Calculated properties

Within DFT-r2SCAN, interstitial N in diamond cubic Si in Fd-3m (charge -1, C2 symmetry, local vibrational mode: the highest of 2, an asymmetric Si-N-Si stretch) is found to have an isotope shift of the harmonic wavenumber (¹⁵N in place of ¹⁴N at the defect's N) of -32.9 cm-1.
the cleavage of the Si–N bond of the silicon nitride cluster model Si(NH2)3-N(SiH3)2 by H2SO4 in aqueous solution (3 extra explicit H2O, [preassociated etchant] = 1 M, associative mechanism) was studied in r²SCAN-D4/SMD//B3LYP-D4 (remark: this method missed its lab check; probably overstates the barrier, as another protonated group would leave first; ωB97M-V's Si-N barriers are far below those from measured etch rates), where its Gibbs energy barrier at 25 °C (largest rise from the reactants or any minimum reached first) equals 71.9 kJ/mol and its log10 of the Eyring rate per bond in s⁻¹ (25 °C, 1 mol/L of preassociated etchant) equals 0.2.
Within DFT-r2SCAN, an O atom (bonded to 3 Ga; 2.36 Å from the defect) at interstitial H (charge -1; as H on metal; nearest metals Ga at 1.6 Å, Ga at 2.4 Å, Ga at 2.9 Å, Ga at 3.0 Å and Zn at 3.1 Å) in amorphous Ga-Zn oxide (Ga:Zn = 5:1) (remark: not checked against measurements; a learned potential made the glass; usually not the lowest form at this charge; without the cell's charged background, about 0.2 eV higher per unit of positive charge; with the core hole its sign may differ) is found to have an initial-state O 1s binding-energy shift (relative to its element's mean in the defect-free film) of -0.15 eV and an initial-state O 1s binding-energy shift (relative to the same atom without the defect) of -0.31 eV.
Within DFT-HSE06, interstitial Co in monoclinic HfO2 in P21/c (charge +1, spin 1, about Ci symmetry, nucleus: O with 4 Hf at 2.17 to 2.27 Å, 2.61 Å from the atom with the most spin, mean of 2 alike) is found to have an isotropic ¹⁷O hyperfine coupling a of -6.74 MHz, an axial ¹⁷O hyperfine coupling b (A∥ = a + 2b) of -1.78 MHz, a quadrupole coupling eQVzz/h of ¹⁷O of 1.14 MHz, a field-gradient asymmetry η of 0.88, a net spin on the atom (in its Voronoi cell) of 0.016 electrons and a net s spin on the atom (in its PAW sphere) of 0.002 electrons.
Within transition-state theory on HSE06-D3(BJ)//r²SCAN+rVV10, the reaction NH3(g) → NH2* + H* (dissociative adsorption; NH2 goes to the Si atom and H to the Ge atom) at the two atoms of one dimer (bare Si and bare Ge) on 2×1 reconstruction of the clean Si(001) surface (in-plane supercell area 2.36 nm²) (remark: r2SCAN+rVV10 missed its lab check on barriers) is found to have a log10 of the rate of crossing the barrier in s⁻¹ (from the gas at 1 Torr, per free site, 600 °C) of 4.3, a log10 of the rate of crossing the barrier in s⁻¹ (from the gas at 1 Torr, per free site, 800 °C) of 3.9, a log10 of the rate of crossing the barrier in s⁻¹ (from the gas at 1 Torr, per free site, 1000 °C) of 3.8, a log10 of the rate constant of crossing the barrier in s⁻¹ (from the adsorbed state, 400 °C) of 4.0, a log10 of the rate constant of crossing the barrier in s⁻¹ (from the adsorbed state, 600 °C) of 6.0 and a log10 of the rate constant of crossing the barrier in s⁻¹ (from the adsorbed state, 800 °C) of 7.3.
Within DFT-PBEsol, the band of the antisymmetric Si-N stretch of NH bonded to two Si (one mode per cell) on β-Si3N4(0001) covered with OH (6.0 nm⁻²) and NH (6.0 nm⁻²) (1.5 nm² per periodic cell) (remark: not checked against measurements; less sure, as it couples to atoms that were held; rough, from few k-points) is found to have an infrared intensity (per cell, summed over both in-plane directions) of 0.2 km/mol.
Within r²SCAN+rVV10, bulk cubic (fluorite, Fm-3m) CeO2 (remark: not checked against measurements) is found to have a volume per cation of 39.96 Å³.
The reaction Ga-O-H* + HfCl4 → Ga-O-HfCl3* + HCl (next cycle's ligand exchange; following O-H* + GaMe3 → O-GaMe2* + CH4 and then O-GaMe2* + H2O → O-GaMe(OH)* + CH4 and then O-GaMe(OH)* + H2O → O-Ga(OH)2* + CH4; the grafted Ga is bonded to one O and one OH of the surface) on hydroxylated α-cristobalite SiO2(101) with 4.9 single silanols per nm² (in-plane supercell area 1.63 nm²) was studied in rev-vdW-DF2//r²SCAN+rVV10 (remark: r2SCAN+rVV10 missed its lab check on barriers), where its activation barrier (from the adsorbed state) equals 0.96 eV, its transition-state energy (relative to the separated reactants) equals -0.53 eV, its reverse barrier (from the adsorbed products) equals 0.01 eV and its overall barrier (largest rise from any state to a later one, desorption included) equals 1.20 eV.
Within transition-state theory with Eckart tunneling on ωB97M-V//ωB97X-D3(BJ), the bimolecular gas-phase abstraction step SiCl3 + SiBr4 → SiBrCl3 + SiBr3 is found to have a log10 of the rate constant in cm³ molecule⁻¹ s⁻¹ (100 °C, high-pressure limit) of -19.3, a log10 of the rate constant in cm³ molecule⁻¹ s⁻¹ (200 °C, high-pressure limit) of -18.2, a log10 of the rate constant in cm³ molecule⁻¹ s⁻¹ (300 °C, high-pressure limit) of -17.6 and a log10 of the rate constant in cm³ molecule⁻¹ s⁻¹ (400 °C, high-pressure limit) of -17.1.
Within PBE0-D3(BJ) on r²SCAN+rVV10 geometries, the reaction La-O + H2O → La-OH + H-O of one molecule with one La-O bond in glassy LaAlO3 (via the lowest-energy TS located among the bonds studied) (remark: barely checked against measurements; a learned potential made the glass; probably about 0.2 eV too low, to judge by coupled cluster on molecules; the search is unsure in glasses with a metal; the molecule may have easier ways to react; the attacked bond doesn't fully break) is found to have an activation barrier (from the molecule's lowest state beside the bond) of 0.04 eV.
Within LAK on r²SCAN geometries, an In atom (neighbours O at 2.00, 2.07, 2.12, 2.15, 2.34 and 2.45 Å; nearest metal In at 2.96 Å; 5.21 Å from the defect) at an O vacancy (charge +1; the missing O was bonded to 2 In and 1 Ga; nearest metals Ga at 1.8 Å, In at 2.2 Å, In at 2.6 Å, In at 3.2 Å and In at 3.4 Å) in non-crystalline In-Ga oxide of metal composition In:Ga = 2:1 (remark: a learned potential made the glass; it may ionize in a larger cell; this form is never the stable one in HSE06) is found to have a net s spin on the atom (in its PAW sphere) of 0.003 electrons, a net p spin on the atom (in its PAW sphere) of 0.002 electrons and a net d spin on the atom (in its PAW sphere) of 0.001 electrons.
Within a collision-limit estimate on CCSD(T)//PBE0-D3(BJ), the gas-phase reaction Ti(OMe)3(SMe) → Ti(OMe)3 + SMe (remark: not checked against measurements) is found to have a log10 of an upper bound on the high-pressure rate constant in s⁻¹ (200 °C) of -11.2, a log10 of an upper bound on the high-pressure rate constant in s⁻¹ (300 °C) of -5.7 and a log10 of an upper bound on the high-pressure rate constant in s⁻¹ (400 °C) of -1.8.
Within HISS, the W_Zr defect in monoclinic zirconia (total spin moment of 1 μB in the +1 charge state and 2 μB in the 0 charge state) (remark: such values missed their lab check) is found to have a relaxation energy (charge +1, from the geometry of charge 0) of 1.04 eV, a Huang Rhys factor (charge +1, from the geometry of charge 0) of 18, an effective phonon energy (charge +1, along the +1/0 configuration coordinate) of 53 meV, a relaxation energy (charge 0, from the geometry of charge +1) of 1.08 eV, a Huang Rhys factor (charge 0, from the geometry of charge +1) of 19 and an effective phonon energy (charge 0, along the +1/0 configuration coordinate) of 51 meV.
Within DFT-PBEsol, wurtzite GaN containing 16.7 at.% yttrium relative to total cations (zero external stress, random alloy modelled by one Ga40Y8N48 SQS) (remark: not checked against measurements) is found to have an electromechanical coupling kt² of 5.5 %.
Pt in place of one Cu atom 3.6 Å below the Cu(100) surface was studied in rev-vdW-DF2, where its height of Pt above the clean surface's top atoms equals -3.53 Å, its displacement of Pt from the lattice site equals 0.03 Å, its distance from Pt to the nearest Cu equals 2.59 Å, its Bader charge of Pt equals -0.64 e and its largest displacement of a host atom equals 0.08 Å.
Within transition-state theory on optB88-vdW//r²SCAN+rVV10, the reaction MoCl5 → MoCl4* + Cl* at a full inhibitor layer of ethanethiol (bound by EtSH + OH* → C2H5S* + H2O; 4.5 per nm²) on amorphous Al2O3 with 7.2 OH per nm² (1.11 nm² cell, gas at 10 Pa) (remark: not checked against measurements; from a constrained structure, not a true saddle; one patch of a glass that a learned potential made; the slab has a lower form; with estimated vibrations) is found to have a log10 of the rate constant of the reaction from the adsorbed state in s⁻¹ (400 °C) of -3.8.
A free-standing 0.62 nm diameter [111] nanowire of ZrN in Fm-3m (20 atoms per repeat, as Zr10N10) was studied in DFT-r2SCAN (remark: magnetic here, unlike the bulk, perhaps spuriously), where its density of states at the Fermi level (broadened, with the Fermi level inside its gap) equals 0.0192 states/(eV atom).
the aqueous reaction H2O + GeH2F(GeH3) → GeH4 + GeH2F(OH) (undissociated molecules at 1 mol/L in pure water, no explicit solvent) was studied in PBE0-D3(BJ)/SMD//B3LYP-D4 (remark: checked against only a few measurements), where its Gibbs energy of reaction at 25 °C equals -5.4 kJ/mol.
the gas-phase reaction BH2OC(CH3)(CHC(CH3)(O)) → CH3C(O)CHCCH2 + BH2OH was studied in ωB97M-V//PBE0-D3(BJ) (remark: not checked against measurements), where its reaction enthalpy at 298 K equals 203.4 kJ/mol.
a 4-layer stack of MoSi2N4 in AbBcBbA BcCaCcB CaAbAaC AbBcBbA stacking (stacking written from the bottom layer up, anion sites capitalized) was studied in HSE06 on r²SCAN+rVV10 geometries (remark: not checked against measurements), where its calculated band gap equals 1.99 eV.
the surface reaction CH3CH(CH3)CH3_ads → CH3C(CH3)CH3_ads + H_ads on single-crystal Ru(0001) was studied in rev-vdW-DF2 (remark: this method missed its lab check), where its activation barrier from the adsorbed reactant equals 0.79 eV and its energy of the transition state relative to the gas-phase reactant equals 0.26 eV.
the gas-phase reaction Zr(NMe2)(OiPr)3 → Zr(NMe2)(OiPr)2 + OiPr was studied in a collision-limit estimate on ωB97M-V//PBE0-D3(BJ) (remark: not checked against measurements), where its log10 of an upper bound on the high-pressure rate constant in s⁻¹ (200 °C) equals -32.8, its log10 of an upper bound on the high-pressure rate constant in s⁻¹ (300 °C) equals -23.5 and its log10 of an upper bound on the high-pressure rate constant in s⁻¹ (400 °C) equals -17.0.
Within LAK + a wind-force scattering model, the vacancy-mediated jump of one Sn solute atom into an adjacent vacant Mo site in molybdenum in Im-3m, #229 (jump distance 2.73 Å, fractional displacement (0.5, 0.5, 0.5)) (remark: the same calculation in r2SCAN missed its lab check; its sign is often wrong in transition metals) is found to have an electron-wind coefficient K, the wind's effective charge times the resistivity (negative if pushed along the electron flow) (current along the jump) of 59 μΩ cm.
Within RPBE ΔSCF on r²SCAN+rVV10 geometries, a Si atom (in F3Si; bonded to 3 F, and to Ru of the surface) of reacted SiF4 (split into F3Si (on Ru) and F (on Al and Ru)) on clean RuAl(110) surface (surface coverage 1.00 nm⁻²) (remark: its lab check passed, but had no case like this; other products may be lower) is found to have a core-level Si 2p3/2 binding energy (from the Fermi level, calibrated to one measured line) of 101.30 eV.
wurtzite Ga0.75Sc0.25N containing 8.33 at.% aluminum relative to total cations (zero external stress, random alloy modelled by one Ga32Sc12Al4N48 SQS) was studied in DFT (LDA) (remark: not checked against measurements), where its longitudinal sound speed along c at open circuit equals 7.40 km/s.
Si3Ge (P-4m2) doped with antimony to 3.8×10²⁰ cm⁻³ (3.12% of the germanium sites) (ordered alloy, periodic dopants in charge state q = 0, undoped lattice parameters from r2SCAN, w/o SOC) was studied in TASK on r²SCAN geometries (remark: the same calculation in HSE06 missed its lab check; the sampled k-points may miss some valleys), where its optical effective mass (undoped host with as many electrons in jellium) equals 0.431 m_e and its unscreened plasma energy (undoped host with as many electrons in jellium) equals 1.10 eV.
Within DFT-PBEsol, wurtzite Al0.75Sc0.25N containing 12.5 at.% boron relative to total cations (σ = 0, Al30Sc12B6N48 SQS (one configuration), homogeneous P reversal, wurtzite → h-BN-like → inverted wurtzite) (remark: the same calculation in r2SCAN+rVV10 missed its lab check; real films switch at far lower fields) is found to have an intrinsic coercive field from the path's steepest slope (forward) of 15.7 MV/cm and an intrinsic coercive field from the path's steepest slope (backward) of 18.1 MV/cm.
Within rev-vdW-DF2 on r²SCAN+rVV10 geometries, one Pd atom on free-standing monolayer 1T-PtSe2 with two Se vacancies, one in each face and as close as they can be (remark: not checked against measurements; leaving the opening costs more) is found to have a barrier to pass through the sheet from where it lands of 1.84 eV.
Within ωB97M-V//ωB97X-D3(BJ), gaseous Mo(NtBu)F⁻ (anion of: (tert-butylimido)fluoromolybdenum) is found to have a ground-state spin multiplicity of 3.
SiHBr3 on Si-terminated C54-TiSi2(111) was studied in detailed balance with unit sticking on optB88-vdW//rev-vdW-DF2 (remark: the same calculation in rev-vdW-DF2 missed its lab check on binding energies; some starts fell apart, so it may be short-lived), where its log10 of the desorption rate constant in s⁻¹ (200 °C) equals 11.3, its log10 of the desorption rate constant in s⁻¹ (300 °C) equals 12.1 and its log10 of the desorption rate constant in s⁻¹ (400 °C) equals 12.7.
CNC(CH2)NC(a) → CH2CNC(a) + CN(a), CoSi(100), Co/Si termination was studied in rev-vdW-DF2 (remark: this method missed its lab check), where its activation barrier from the adsorbed reactant equals 1.08 eV.
The Co_i defect in h-boron nitride was studied in r²SCAN+rVV10, where its Bader charge of the Co atom (defect charge +1) equals 0.78 e, its Bader charge of the Co atom (defect charge 0) equals 0.44 e and its Bader charge of the Co atom (defect charge -1) equals 0.13 e.